DFT results

B3LYP run on LiLuF4 [I41/a] finished: calculated Eg (direct) = 10.14 eV; vs measured: band gap = 11.0 eV (scheelite)
QSGW run on Rb2CuVS4 [Fddd], on the r2SCAN+rVV10 structure finished: calculated Eg (direct) = 3.17 eV
HSE06+D3 run on Zn4Si2O7(OH)2·H2O [Imm2] finished: calculated Eg (direct) = 5.49 eV
PBE0 run on tetragonal BaMoO4, at the r²SCAN equilibrium geometry finished: calculated Eg (direct) = 6.36 eV; vs measured: optical gap = 4.5 eV (scheelite, powder, ball-milled 5 h at 500 rpm, crystallite size 24 nm, UV-Vis absorption)